| formula | system | method | remark | result |
|---|---|---|---|---|
| amorphous In2O3 | In atom (neighbours O at 2.10, 2.12, 2.16 and 2.21 Å; H at 1.90 Å; nearest metal In at 3.28 Å; 1.9 Å from the defect) at interstitial H (charge -1; as H on metal; nearest metals In at 1.9 Å, In at 2.0 Å, In at 2.8 Å, In at 3.0 Å and In at 3.3 Å) | LAK ΔSCF on r2SCAN geometries | not checked against measurements; a learned potential made the glass; usually not the lowest form at this charge; without the cell's charged background, about 0.2 eV higher per unit of positive charge | ΔBE(In 3d) relative to the In mean in the defect-free film -0.34 eV |
| Co_Ti substitutional defect at the (101) twin boundary in C54-type TiSi2 | area per solute 0.80 nm², axis convention a < b < c | RPBE | not checked against measurements | segregation energy at the most stable site, relative to a substitutional site in bulk TiSi2 (negative = favorable segregation) -0.11 eV |
| H/Ru(0001) (1 ML, fcc hollow) | C atom (in C8H23N2Si; bonded to 3 H and C; 4.0 Å above the adsorbate-free surface's top heavy atom; one of 2 alike) of reacted SiH2(NEt2)2 (turned into C8H23N2Si (with H from the slab, on Ru)), at a coverage of 0.63/nm² | PBEsol ΔSCF on r2SCAN+rVV10 geometries | not checked against measurements; other products may be lower; the hole is probably overscreened in this small cell | core-level C 1s binding-energy shift (relative to C bonded to 3 H and C in gaseous SiH2(NEt2)2, after adding the adsorbate-free surface's work function) 0.51 eV |
| AlCl3F adsorbed on Al/Ru-terminated RuAl(110) | - | rev-vdW-DF2 | - | Bader charge on the adsorbate (net) -0.77 e; adsorbate-induced work function change, one adsorbate per 1.01 nm² 0.52 eV; highest adsorbate normal-mode frequency (harmonic approximation) 630 cm⁻¹ |